DFT results

## hexagonal InN, zinc-on-indium substitution, charge state -1, free-carrier scattering neglected, defect concentration 1 × 10²⁰ cm⁻³, directionally averaged
PBEsol (partly with r²SCAN force constants) + T-matrix and Boltzmann transport results
remark: the same calculation in r2SCAN missed its lab check on dopants that give free carriers; the defect's scattering is probably a little low; the host's gap nearly or wholly closes in this functional
lattice contribution to thermal conductivity at 300 K including boundary scattering with L<sub>b</sub> = 20 nm: 10.9 W/mK
lattice contribution to thermal conductivity at 300 K including boundary scattering with L<sub>b</sub> = 100 nm: 27.2 W/mK
lattice contribution to thermal conductivity at 300 K including boundary scattering with L<sub>b</sub> = 1000 nm: 55.8 W/mK

## initially bare Si0.5Ge0.5(100), with buckled dimers (p(2×2)), after adsorbing 6.5 HCl per nm², removal of one surface atom as SiCl4(g), 1.23 nm² surface cell
HSE06//r²SCAN+rVV10 results
remark: not checked against measurements; a rebuilt layer, which a real surface needn't reach; an upper bound; one random arrangement of the alloy
energy required for removal at the least strongly held site found, any ligands being taken from the surface: 1.98 eV

## CH<sub>3</sub> on Ir(111), surface cell area 1.03 nm²
rev-vdW-DF2 results
remark: a forced packing, past saturation
surface work function at 11.6 adsorbates/nm²: 4.57 eV
average Bader charge per adsorbate at a coverage of 11.6 nm⁻²: -0.15 e

## sixth intermediate in the aqueous cleavage of the Si-N bond of Si(NH2)2(OH)-NHSiH3 (a cluster model of silicon nitride) by HF, 3 further explicit waters, etchant at 1 mol/L, associative path; at this point: adduct
ωB97M-V/SMD//B3LYP-D4 results
Si–N(leaving group) Wiberg bond index: 0.34
central Si atomic charge (IAO): 1.80 e
IAO atomic charge on the departing N atom: -0.93 e
Si-F WBO (newly formed bond): 0.47

## bare W(110) following fluorine adsorption, 21.2 × 10¹⁴ cm⁻² F added, 0.85 nm² surface cell
r²SCAN+rVV10 results
remark: a rebuilt layer, which a real surface needn't reach
mean net atomic charge (Bader) of added F with 2 W neighbors: -0.68 e
r(F-W), average bond length for added F atoms bonded to 2 W: 2.080 angstrom

## cell of 16 MgO formula units in the NaCl structure with 2 Be substituting for Mg, single SQS, (001) film under +2% biaxial strain, space group P1
HSE06 on r²SCAN+rVV10 geometries results
remark: not checked against measurements
calculated energy band gap: 6.2 eV

## amorphous Ga-Zn-O with Ga:Zn = 1:2, Ga atom (bonded to 4 O; 3.54 Å from the defect) at an O vacancy (charge 0; the missing O was bonded to 2 Ga and 2 Zn; nearest metals Ga at 1.6 Å, Ga at 1.7 Å, Zn at 2.6 Å, Zn at 2.8 Å and Zn at 3.3 Å)
DFT-r2SCAN results
remark: such values missed their lab check; a learned potential made the glass; includes a lasting rearrangement of the glass
C_Q(⁷¹Ga): -23.5 MHz
asymmetry parameter η of the electric field gradient tensor: 0.65

## amorphous In-Ga-Zn oxide (In:Ga:Zn = 1:3:6), O atom (bonded to 2 Ga and 1 Zn; to 3 Ga and 1 Zn without the defect; 3.55 Å from the defect) at an O vacancy (charge +2; the missing O was bonded to 1 Ga and 2 Zn; nearest metals Ga at 1.8 Å, Zn at 2.6 Å, Zn at 3.0 Å, Zn at 3.3 Å and Zn at 3.5 Å)
DFT-r2SCAN results
remark: not checked against measurements; a learned potential made the glass; includes a lasting rearrangement of the glass; without the cell's charged background, about 0.2 eV higher per unit of positive charge; with the core hole its sign may differ
O 1s XPS binding energy shift (initial-state approximation) referenced to the mean of all O sites in the defect-free film: 0.49 eV
change in the atom's initial-state O 1s binding energy on introducing the defect: 0.39 eV

## the gas-phase dissociation ZrCl4(C2H4) → ZrCl4 + C2H4
ωB97M-V//ωB97X-D3(BJ) results
remark: not checked against measurements
dissociation energy at 0 K: 0.22 eV

## reaction star-C4* → CCC* + C* on Al/Ir-terminated IrAl(110), star-C4: three bare carbon atoms around a fourth
optB88-vdW//rev-vdW-DF2 results
remark: the same calculation in rev-vdW-DF2 missed its lab check
activation barrier relative to the adsorbed reactant: 0.71 eV

## first intermediate in the aqueous cleavage of the Hf-O bond of Hf(OH)3-OHf(OH)3 (a cluster model of HfO2) by F⁻, no further explicit waters, etchant at 1 mol/L, a path on which the metal first binds the new group; at this point: with the bond whole and a new group other than water on the metal
ωB97M-V/SMD//B3LYP-D4 results
Hf–O(leaving group) Wiberg bond index: 0.79
central Hf atomic charge (IAO): 1.78 e
IAO atomic charge on the departing O atom: -0.88 e
Hf-F WBO (newly formed bond): 0.60

## (100) surface of silicon, initially bare with p(2×2) buckled dimers, after addition of 13.5 fluorine atoms per square nanometer, one impact of a neutral 25 eV Ar atom, incident along the normal, aimed at a point 0.1 Å from the middle of the widest gap between the top atoms, on a line that passes 1.44 Å from F 0.5 Å below the top and 0.89 Å from Si 3.5 Å below the top, slab at 0 K
r²SCAN molecular dynamics results
remark: one trajectory, not a mean
largest depth attained by Ar along the inward normal from the uppermost host atom (negative above it): 2.81 angstrom
shortest distance reached between the projectile and any fluorine atom: 1.83 angstrom
shortest distance reached between the projectile and any silicon atom: 1.70 angstrom
maximum Si recoil energy in the slab: 6.65 eV
maximum F recoil energy in the slab: 2.77 eV

## SrHfO<sub>3</sub> (structure type: defect pyrochlore), at zero stress
DFT (LDA) results
remark: not checked against measurements; the defect-pyrochlore cell's phonons weren't tested
E<sub>rel</sub> (perovskite reference): 1646.5 meV per formula unit

## amorphous InGaZnO<sub>4</sub>, Ga atom (bonded to 5 O; 3.52 Å from the defect) at interstitial H (charge -1; as a hydroxyl; nearest metals Zn at 2.6 Å, Zn at 2.7 Å, In at 2.7 Å, In at 2.9 Å and Zn at 3.4 Å)
DFT-r2SCAN results
remark: such values missed their lab check; a learned potential made the glass; it may ionize in a larger cell; metals trap two of the electrons, and in HSE06 such forms are almost never as stable as charge +1
C_Q(⁷¹Ga): 16.5 MHz
asymmetry parameter η of the electric field gradient tensor: 0.44

## zinc-blende SiC, chromium-on-silicon substitution
DFT-r2SCAN results
unpaired electron count at charge +2: 0.0
unpaired electron count at charge +1: 1
unpaired electron count at charge 0: 2
local magnetic moment on the Cr atom in charge state +1, within its PAW sphere: 1.11 μB
local magnetic moment on the Cr atom in charge state 0, within its PAW sphere: 1.90 μB

## hexagonal La<sub>2</sub>O<sub>3</sub>, diffusion of lanthanum-site yttrium via lanthanum vacancies, path: the lowest for long-range travel within one plane, charge -3
DFT-PBEsol results
remark: a rival form or path lies close; an unconfirmed saddle; not checked against measurements
activation volume for migration (positive when the barrier increases with pressure): 8.1 Å3
rate of change of the diffusion barrier with equibiaxial tensile strain in the (001) plane: 97 meV/%
minimum strain derivative of the migration barrier over orientations, uniaxial stress along [100] (tensile strain positive): -8 meV/%
largest (most positive) strain coefficient of the migration energy among orientations, under uniaxial tension along [100]: 33 meV/%

## CH3CH(CH3)NCCHN adsorbed on Al/Co-terminated CoAl(110)
rev-vdW-DF2 results
closest N(ads)–Al(surf) contact: 1.90 angstrom
closest N(ads)–Co(surf) contact: 2.04 angstrom
closest C(ads)–Co(surf) contact: 1.89 angstrom
closest C(ads)–Al(surf) contact: 2.44 angstrom
maximum C-C bond length within the adsorbate: 1.53 angstrom
maximum C–N bond distance in the adsorbate: 1.49 angstrom

## wz-Al<sub>0.67</sub>Sc<sub>0.33</sub>N with a cation-site B concentration of 16.7%, (0001) film, -1% biaxial strain, Al<sub>24</sub>Sc<sub>16</sub>B<sub>8</sub>N<sub>48</sub> SQS cell, homogeneous polarization switching via the h-BN-like structure
HSE06 on r²SCAN+rVV10 geometries results
remark: not checked against measurements
ferroelectric switching barrier: 265.3 meV per formula unit

## interstitial nitrogen in the asymmetric Σ75 52.2° grain boundary (3 -4 0)/(2 -11 10) of body-centred cubic molybdenum, site no. 18 of 147 in order of increasing energy from a machine-learning potential, 0.67 solutes per nm²
DFT-PBEsol results
remark: not checked against measurements
impurity segregation energy from the most stable site in the molybdenum bulk (negative if the impurity is bound): -1.49 eV

## substrate-free ZrO<sub>2</sub> film with a thickness of 6 cation layers, cut parallel to the (010) plane of the polar Pca21 crystal, polar axis ∥ c, surface O-to-F exchange (2 F per O) at a coverage of 1 exchanged O per 27 Å² on each face
r²SCAN+rVV10 results
remark: not checked against measurements; the k-mesh can miss a band edge
electron affinity from the bulk CBM, averaged over both surfaces: 4.47 eV

## gaseous TiCl⁺, triplet, cation of: titanium monochloride
ωB97X-D3(BJ) results
ZPE correction: 0.031 eV
harmonic wave number ν̃_harm: 495 1/cm

## polar orthorhombic (Pca21) ZrO2 with Lu on 6.25% of the cation sites and compensating vacancies on 1.56% of the O sites, (111) film at 0% biaxial strain, one quasi-random Zr30Lu2O63 cell
r²SCAN+rVV10 results
average Born effective charge of Lu: 3.87 e
average Born effective charge of Zr: 5.34 e
average Born effective charge of O: -2.67 e

## amorphous Ga<sub>2</sub>O<sub>3</sub>, Ga atom (with a share of the trapped electrons; neighbours O at 1.90, 1.93, 2.05 and 2.19 Å; nearest metal Ga at 2.36 Å; 1.92 Å from the defect) at an O vacancy holding one H (charge -1; as H on metal; the missing O was bonded to 3 Ga; nearest metals Ga at 1.7 Å, Ga at 1.9 Å, Ga at 2.2 Å, Ga at 2.7 Å and Ga at 3.2 Å)
r²SCAN ΔSCF results
remark: not checked against measurements; a learned potential made the glass; metals trap two of the electrons, and in HSE06 such forms are almost never as stable as charge +1; without the cell's charged background, about 0.2 eV higher per unit of positive charge
ΔBE(Ga 2p) relative to the Ga mean in the defect-free film: -0.72 eV

## gaseous Os2(C5HF6N2)2(CO)6 in the saturated vapor over solid Os2(C5HF6N2)2(CO)6 (C5HF6N2 has SMILES FC(F)(F)c1cc(C(F)(F)F)[n-]n1), molecular crystal, sp. gr. P-421m, Z(primitive) = 2
r²SCAN-D4//rev-vdW-DF2 results
remark: the same calculation in rev-vdW-DF2 missed its lab check on differences between like compounds; melting and decomposition are ignored; this method overstates metal-organics' vapor pressures, on average over tenfold
gas-phase mole fraction at the 1 Torr saturation temperature: 1

## a-Si<sub>3</sub>N<sub>4</sub> with 4.3 NH<sub>2</sub>/nm² and 4.3 NH/nm², reaction [C4H8O]* + Mo(PhEt)2 → [C4H8O]Mo(PhEt)* + PhEt (Mo(PhEt)2 = bis(ethylbenzene)molybdenum) at a full inhibitor layer of butanal (bound by butanal → C4H8O*; 0.9 per nm²), 1.16 nm² supercell
rev-vdW-DF2//r²SCAN+rVV10 results
remark: not checked against measurements; crowded by its periodic images; from a constrained structure, not a true saddle; its edge-sharing tetrahedra may be unusually reactive; one patch of a glass that a learned potential made; the slab has a lower form
surface reaction barrier starting from the adsorbed state: 2.11 eV

## a-InGaZnO (In:Ga:Zn = 3:1:2), Zn atom (bonded to 4 O; 3.65 Å from the defect) at an O vacancy (charge +2; the missing O was bonded to 3 In and 1 Ga; nearest metals Ga at 2.2 Å, In at 2.3 Å, In at 2.4 Å, In at 2.5 Å and Zn at 3.2 Å)
LAK on r²SCAN geometries results
remark: such values missed their lab check; a learned potential made the glass
C_Q(⁶⁷Zn): 17.3 MHz

## bare α-quartz SiO2(0001), closed by siloxane bridges, reaction Hf(NEtMe)4 → Hf(NEtMe)3* + NEtMe* (dissociative adsorption), 1.44 nm² surface cell
r²SCAN+rVV10 results
Bader charge of the reacting Si atom at the transition state: 3.27 e
Bader charge of the reacting O atom at the transition state: -1.54 e
Bader charge of the reacting Hf atom at the transition state: 2.44 e
Bader charge of the reacting N atom at the transition state: -1.53 e

## a-InGaZnO (In:Ga:Zn = 10:1:1), In atom (with a share of the trapped electrons; neighbours O at 2.07, 2.17 and 2.32 Å; nearest metal Zn at 2.65 Å; 2.45 Å from the defect) at interstitial H (charge -1; as a hydroxyl; nearest metals In at 2.4 Å, In at 2.5 Å, In at 2.6 Å, In at 2.9 Å and In at 3.1 Å)
HSE06 on r²SCAN geometries results
remark: such values missed their lab check, which had only other elements; a learned potential made the glass; it may ionize in a larger cell; metals trap two of the electrons, and in HSE06 such forms are almost never as stable as charge +1
QCC C_Q for In-115: 322 MHz
asymmetry parameter η of the electric field gradient tensor: 0.80

## Mo_6/ML-WS<sub>2</sub> (ML = monolayer), without surface reaction
DFT-PBEsol results
remark: the same calculation in r2SCAN+rVV10 missed its lab check
energy of the heaped or upright form less the flat-lying form: -2.90 eV

## the gas-phase ion-pair formation e⁻ + Se(SiMe3)Cl → Se(SiMe3)⁺ + Cl⁻ + e⁻
PBE0-D3(BJ)//ωB97X-D3(BJ) results
remark: not checked against measurements
0 K thermochemical threshold energy: 7.52 eV

## fcc Cu(111) / D513 Ni2Al3(11-20) junction, bottom layer first, 12 lower to 2 upper surface cells, strain at most 2.8%, close-packed rows parallel
DFT-PBEsol results
remark: the same calculation in r2SCAN missed its lab check; an idealized interface
work of adhesion between bottom Cu and top Ni<sub>2</sub>Al<sub>3</sub>: 3.12 J/m²

## Pt<sub>5</sub>Al<sub>3</sub> (No. 55)
rev-vdW-DF2 results
remark: not checked against measurements
Gibbs free energy of formation at 200 °C (harmonic approximation): -0.900 eV per atom
Gibbs free energy of formation at 300 °C (harmonic approximation): -0.899 eV per atom
Gibbs free energy of formation at 400 °C (harmonic approximation): -0.899 eV per atom